Simulation summary

Cu2O in Pn-3m, +3% biaxial strain in the (001) plane by PBE → minimum optical phonon frequency ω_min at the Γ point (imaginary modes negative) 61.76 cm⁻¹